According to DFT-HSE06, the As_Ga substitutional defect near the Al<sub>2</sub>O<sub>3</sub>/In<sub>0.5</sub>Ga<sub>0.5</sub>As(001) interface (cation-terminated In<sub>0.5</sub>Ga<sub>0.5</sub>As face) (In<sub>0.5</sub>Ga<sub>0.5</sub>As side of interface 1 (upper cation-terminated (001) face, against Al<sub>2</sub>O<sub>3</sub>), 3.1 Å deep, coordinated by 4 As) (remark: one site in one model; the defect moves or rebonds away from this site; this method missed its lab check; includes rebonding) has an optical (vertical) defect level for charge +1 → 0, referenced to the valence band edge of In<sub>0.5</sub>Ga<sub>0.5</sub>As of 0.70 eV, a Franck-Condon relaxation energy in charge state 0 after the vertical transition from +1 of 0.26 eV, an optical (vertical) defect level for charge 0 → +1, referenced to the valence band edge of In<sub>0.5</sub>Ga<sub>0.5</sub>As of -0.20 eV, a Franck-Condon relaxation energy in charge state +1 after the vertical transition from 0 of 0.63 eV and a ΔQ (+1/0) of 16.5 amu^½ Å.